* FeO (space group P2<sub>1</sub>/c, #14): r²SCAN+U lead of the best altermagnetic order over the best other -18.5 meV per magnetic atom
* Ni<sub>2</sub>PtO<sub>4</sub> (space group P4<sub>1</sub>22, #91): r²SCAN+U lead of the best altermagnetic order over the best other -12.1 meV per magnetic atom